[HSE06 on r2SCAN geometries] gallium monoarsenide in F-43m, undissociated screw dislocation, Burgers vector 1/2⟨110⟩, line along ⟨110⟩, core structure: shuffle set, in the middle of a six-membered ring, dipole array with cores 20 Å apart (remark: this method missed its lab check): highest filled level above the bulk valence band (with a bulk gap of 1.36 eV) = 0.18 eV, lowest empty level above the bulk valence band (with a bulk gap of 1.36 eV) = 1.06 eV